[r²SCAN] rocksaline MgN2W: volume = 10 Å³ per atom
[r²SCAN] Os2ReRu [Cmcm, no. 63]: volume = 14 Å³ per atom
[r²SCAN] Ni3GeSi5 [P-3m1]: volume = 13 Å³ per atom
[r²SCAN] BaO8Pd6 [Fm-3m, no. 225]: volume = 16 Å³ per atom